First-principles data

According to ωB97X-D3(BJ), gaseous Ni(vtms)(CO)3 (name: tricarbonyl(vinyltrimethylsilane)nickel) has a shortest center-to-ligand Ni-C distance of 1.814 Å, a maximum Ni–C distance (central atom to ligand) of 2.150 Å, a min ∠C-Ni-C of 109 °, a widest C–Ni–C angle of 110 °, a smallest C-Ni-vtms angle of 109 degrees and a largest C-Ni-vtms angle of 111 degrees.